Computed values

2H-tungsten(IV) telluride, +1.6% [0001] uniaxial strain by DFT-LDA (remark: without LO-TO splitting) => maximum zone-center phonon frequency (no LO-TO splitting) 248 cm⁻¹
Ag2CdSe4Si in I-42m by DFT-LDA (remark: without LO-TO splitting) => maximum zone-center phonon frequency (no LO-TO splitting) 412 cm⁻¹
Hg4Se2SnTe3 in R3m by DFT (PBEsol) (remark: without LO-TO splitting) => maximum zone-center phonon frequency (no LO-TO splitting) 150 cm⁻¹
CN2Ta2Ti in P-3m1 by HSE06 hybrid DFT (remark: without LO-TO splitting) => maximum zone-center phonon frequency (no LO-TO splitting) 704 cm⁻¹
pyrite-type GeN2 in Pa-3, (001) biaxial strain, ε = +0.5% by r2SCAN+D3(BJ) (remark: without LO-TO splitting) => maximum zone-center phonon frequency (no LO-TO splitting) 986 cm⁻¹
CsBiTe2 (cesium bismuth telluride) in R-3m by DFT-LDA (remark: without LO-TO splitting) => maximum zone-center phonon frequency (no LO-TO splitting) 134 cm⁻¹
Na2PdO2 (sodium palladium oxide) in R-3m by HSE06 hybrid DFT (remark: without LO-TO splitting) => maximum zone-center phonon frequency (no LO-TO splitting) 370 cm⁻¹
Cu3SSe3Ta in R3m by DFT (PBEsol) (remark: without LO-TO splitting) => maximum zone-center phonon frequency (no LO-TO splitting) 402 cm⁻¹
rhombohedral divanadium trioxide by r2SCAN meta-GGA (remark: without LO-TO splitting) => maximum zone-center phonon frequency (no LO-TO splitting) 570 cm⁻¹
magnesium gallium sulfide (MgGa2S4) in P-42m by HSE06 hybrid DFT (remark: without LO-TO splitting) => maximum zone-center phonon frequency (no LO-TO splitting) 359 cm⁻¹
Ga6PAs4Sb in Pmm2 by PET-OMAD-S (machine-learned potential) (remark: without LO-TO splitting) => maximum zone-center phonon frequency (no LO-TO splitting) 336 cm⁻¹
Zr2CoSi2 (zirconium cobalt silicide) in C2/m by PET-OMat-S (machine-learned potential) (remark: without LO-TO splitting) => maximum zone-center phonon frequency (no LO-TO splitting) 407 cm⁻¹
Y2PtO2 (yttrium platinum oxide) in I4/mmm by SevenNet-l3i5 (machine-learned potential) (remark: without LO-TO splitting) => maximum zone-center phonon frequency (no LO-TO splitting) 534 cm⁻¹
AlAs4B3 in R3m, at 20 GPa by r2SCAN meta-GGA (remark: without LO-TO splitting) => maximum zone-center phonon frequency (no LO-TO splitting) 776 cm⁻¹
CuNbO3 in C2/m, +2.4% biaxial strain in the (001) plane by DFT (PBEsol) (remark: without LO-TO splitting) => maximum zone-center phonon frequency (no LO-TO splitting) 888 cm⁻¹
Rb2HgSnTe4 in I-42m by DFT (PBEsol) (remark: without LO-TO splitting) => maximum zone-center phonon frequency (no LO-TO splitting) 183 cm⁻¹
YGe2 (yttrium germanide) in P6/mmm, keeping the YSi2 lattice by DFT (PBEsol) (remark: without LO-TO splitting) => maximum zone-center phonon frequency (no LO-TO splitting) 299 cm⁻¹
Ni-Zn compound Ni3Zn in P4/mmm by r2SCAN meta-GGA (remark: without LO-TO splitting) => maximum zone-center phonon frequency (no LO-TO splitting) 282 cm⁻¹
TiSn2Se6 in C2/m, on the lattice of ZrSn2Se6 by r2SCAN+rVV10 (remark: without LO-TO splitting) => maximum zone-center phonon frequency (no LO-TO splitting) 258 cm⁻¹
AlAs4NSb4 in I-4, keeping the Sb4GaNAs4 lattice by r2SCAN meta-GGA (remark: without LO-TO splitting) => maximum zone-center phonon frequency (no LO-TO splitting) 391 cm⁻¹
Cu-Ni-Sn compound CuNiSn4 in R-3m by SevenNet-l3i5 (machine-learned potential) (remark: without LO-TO splitting) => maximum zone-center phonon frequency (no LO-TO splitting) 116 cm⁻¹
MgCdZn3S5 (magnesium cadmium zinc sulfide) in R3m by PET-OMat-S+D3(BJ) (machine-learned potential) (remark: without LO-TO splitting) => maximum zone-center phonon frequency (no LO-TO splitting) 398 cm⁻¹
CdY3N in Pmmm by PET-OMat-S (machine-learned potential) (remark: without LO-TO splitting) => maximum zone-center phonon frequency (no LO-TO splitting) 378 cm⁻¹
RbScGeCl6 in P312, -1.5% biaxial strain in the (10-10) plane by HSE06 hybrid DFT (remark: without LO-TO splitting) => maximum zone-center phonon frequency (no LO-TO splitting) 305 cm⁻¹